First-principles data

| compound | system | functional | remark | result |
|---|---|---|---|---|
| a-InGaZnO4 (cooling rate 3 K/ps) | nearest metal to an H on metal at an O vacancy holding one H (charge -1; with two electrons trapped on metals) | r2SCAN ΔSCF | not checked against measurements; a learned potential made the glass; without the cell's charged background, about 0.2 eV higher per unit of positive charge; most sites may ionize in a larger cell; most sites are probably less stable than at charge +1 | In 3d binding energy minus its mean value in the defect-free film (averaged over 5 In sites) -0.17 eV; min. ΔBE(In 3d) (5 In sites, vs. mean In BE of the defect-free film) -0.58 eV; In 3d core-level shift (CLS) from the mean In 3d BE of the defect-free film, maximum across the 5 sites that are In 0.22 eV |
| amorphous In2O3 | In atom (neighbours O at 2.11, 2.12, 2.17, 2.20, 2.25 and 2.54 Å; nearest metal In at 3.21 Å; 2.58 Å from the defect) at interstitial H (charge +1; as a hydroxyl; nearest metals In at 2.6 Å, In at 2.6 Å, In at 2.6 Å, In at 3.1 Å and In at 3.5 Å) | HSE06 ΔSCF on r2SCAN geometries | not checked against measurements; a learned potential made the glass; without the cell's charged background, about 0.2 eV higher per unit of positive charge | In 3d XPS binding energy shift vs. the mean over In atoms in the defect-free film 0.34 eV |
| amorphous In-Zn oxide (In:Zn = 1:1) | In atom (with a share of the trapped electrons; neighbours O at 2.10, 2.17, 2.24, 2.37 and 2.49 Å; nearest metal In at 3.07 Å; 1.82 Å from the defect) at an O vacancy holding one H (charge -1; as H on metal; the missing O was bonded to 2 In and 1 Zn; nearest metals In at 1.6 Å, In at 1.8 Å, Zn at 2.3 Å, In at 3.2 Å and In at 3.3 Å) | r2SCAN ΔSCF | not checked against measurements; a learned potential made the glass; the structure isn't a minimum in HSE06; it may ionize in a larger cell; metals trap two of the electrons, and in HSE06 such forms are almost never as stable as charge +1; without the cell's charged background, about 0.2 eV higher per unit of positive charge | In 3d XPS binding energy shift vs. the mean over In atoms in the defect-free film -0.01 eV |
| a-In–Ga–Zn–O with cation ratio In:Ga:Zn = 10:1:1 | In atom (neighbours O at 2.12, 2.13, 2.15, 2.18, 2.29 and 2.31 Å; nearest metal In at 3.11 Å; 2.67 Å from the defect) at interstitial H (charge +1; as a hydroxyl; nearest metals In at 2.6 Å, In at 2.7 Å, In at 2.8 Å, Ga at 3.0 Å and In at 3.2 Å) | r2SCAN ΔSCF | not checked against measurements; a learned potential made the glass; without the cell's charged background, about 0.2 eV higher per unit of positive charge | In 3d XPS binding energy shift vs. the mean over In atoms in the defect-free film -0.03 eV |
| amorphous In-Ga-Zn oxide (In:Ga:Zn = 3:1:2) | nearest metal to an H on metal at interstitial H (charge -1) | r2SCAN ΔSCF | not checked against measurements; a learned potential made the glass; without the cell's charged background, about 0.2 eV higher per unit of positive charge; some sites include a lasting rearrangement of the glass; most sites probably have a lower form | In 3d binding energy minus its mean value in the defect-free film (averaged over 8 In sites) -0.08 eV; min. ΔBE(In 3d) (8 In sites, vs. mean In BE of the defect-free film) -0.45 eV; In 3d core-level shift (CLS) from the mean In 3d BE of the defect-free film, maximum across the 8 sites that are In 0.19 eV; In 3d core-level binding energy shift relative to the In average in the defect-free film, averaged over the 3 sites bonded to 4 O and 1 H 0.05 eV; In 3d core-level binding energy shift relative to the In average in the defect-free film, averaged over the 5 sites bonded to 5 O and 1 H -0.16 eV |
| a-In–Ga–Zn–O with cation ratio In:Ga:Zn = 5:1:6 | In atom (neighbours O at 2.11, 2.18, 2.24, 2.25 and 2.29 Å; H at 1.87 Å; nearest metal In at 3.07 Å; 1.87 Å from the defect) at an O vacancy holding two H (charge +2; as one H on metal and a hydroxyl; the missing O was bonded to 3 In; nearest metals In at 2.0 Å, In at 2.3 Å, In at 2.6 Å, In at 2.9 Å and In at 3.3 Å) | r2SCAN ΔSCF | not checked against measurements; a learned potential made the glass; without the cell's charged background, about 0.2 eV higher per unit of positive charge | In 3d XPS binding energy shift vs. the mean over In atoms in the defect-free film 0.13 eV |